First-principles data

## rutile (titanium(IV) oxide), point defect C$_{i}$
r²SCAN results
volume change on inserting one C atom: 15.4 Å³
change in total magnetic moment of the cell on adding one C atom: 1.38 Bohr magnetons

## BaGdO$_2$ [R$\bar{3}$m], point defect C$_{i}$
r²SCAN results
remark: with one O atom pushed out of its site
volume change on inserting one C atom: 15.5 Å³

## HoY$_3$Fe$_4$Ge$_8$O$_{28}$ [P1], point defect C$_{i}$
r²SCAN+U results
remark: 4f moments left out
volume change on inserting one C atom: 43.6 Å³
change in total magnetic moment of the cell on adding one C atom: 0.00 Bohr magnetons

## MoN2 [P-6m2], interstitial C
r²SCAN results
volume change on inserting one C atom: 11.2 Å³
change in total magnetic moment of the cell on adding one C atom: 0.00 Bohr magnetons

## Mg$_3$Si$_2$ [P4/mbm], point defect C$_{i}$
r²SCAN results
volume change on inserting one C atom: 3.3 Å³
change in total magnetic moment of the cell on adding one C atom: 0.00 Bohr magnetons

## AgCu$_2$SbTe$_4$ [I$\bar{4}$2m], point defect C$_{i}$
r²SCAN+rVV10 results
volume change on inserting one C atom: 5.1 Å³
change in total magnetic moment of the cell on adding one C atom: 0.00 Bohr magnetons

## Ca2Ga3 [Fdd2], interstitial C
r²SCAN results
volume change on inserting one C atom: 8.8 Å³
change in total magnetic moment of the cell on adding one C atom: 0.00 Bohr magnetons

## Zr$_3$Zn$_2$O [P4$_1$32], point defect C$_{i}$
r²SCAN results
remark: with one O atom pushed out of its site
volume change on inserting one C atom: 14.9 Å³

## Co7NiSi16 [Fm-3m], interstitial C
r²SCAN results
remark: with one Co atom pushed out of its site
volume change on inserting one C atom: 7.3 Å³

## Ga$_4$SnSb$_2$Te [I$\bar{4}$2m], point defect C$_{i}$
r²SCAN+rVV10 results
volume change on inserting one C atom: 7.3 Å³
change in total magnetic moment of the cell on adding one C atom: 0.90 Bohr magnetons

## CaRu$_2$B$_2$ [I4/mmm], point defect C$_{i}$
r²SCAN results
remark: with one B atom pushed out of its site
volume change on inserting one C atom: -4.2 Å³

## In$_4$As$_3$P [P$\bar{4}$3m], point defect C$_{i}$
r²SCAN+rVV10 results
volume change on inserting one C atom: 20.0 Å³
change in total magnetic moment of the cell on adding one C atom: 1.93 Bohr magnetons

## Y$_3$Ni$_{19}$B$_{10}$ [C2/m], point defect C$_{i}$
r²SCAN results
volume change on inserting one C atom: 9.2 Å³
change in total magnetic moment of the cell on adding one C atom: 0.00 Bohr magnetons

## iridium(VI) oxide [R$\bar{3}$c], point defect C$_{i}$
r²SCAN results
volume change on inserting one C atom: 21.8 Å³
change in total magnetic moment of the cell on adding one C atom: 1.41 Bohr magnetons

## Cd$_7$ZnTe$_8$ [F$\bar{4}$3m], point defect C$_{i}$
r²SCAN+rVV10 results
volume change on inserting one C atom: 4.6 Å³
change in total magnetic moment of the cell on adding one C atom: 0.00 Bohr magnetons

## orthorhombic beryllium silicon nitride [Pna2$_1$], point defect C$_{i}$
r²SCAN results
volume change on inserting one C atom: 11.9 Å³
change in total magnetic moment of the cell on adding one C atom: 0.00 Bohr magnetons

## CuGeAsTe [R3m], interstitial C
r²SCAN+rVV10 results
volume change on inserting one C atom: 4.7 Å³
change in total magnetic moment of the cell on adding one C atom: 0.00 Bohr magnetons

## Cu$_7$Ag [Fm$\bar{3}$m], point defect C$_{i}$
r²SCAN results
volume change on inserting one C atom: 8.6 Å³
change in total magnetic moment of the cell on adding one C atom: 0.00 Bohr magnetons